Computed values

crystal, symmetry, case, functional, result
Mo2NbTiO6, R3, -, DFT (PBEsol), net magnetic moment μ 0.07 μB/atom
PbCaO3, R-3, constrained to the CaSnO3 lattice, DFT (PBEsol), lowest optical-branch frequency at the BZ center (negative for an imaginary mode) 101.4 cm-1; mean electronic dielectric constant ε∞ 4.680; polarization-averaged long-wavelength refractive index 2.163; Δn (ne − no) -0.143
CsI2, C2/m, under +6.75% shear between [010] and [100], DFT (r2SCAN), strain energy per atom 1.893 meV/atom; τ 0.163 GPa
BiS2, P21, -, r²SCAN+D3(BJ), largest normal-mode wavenumber at the simulation cell's Brillouin-zone center 493.1 cm-1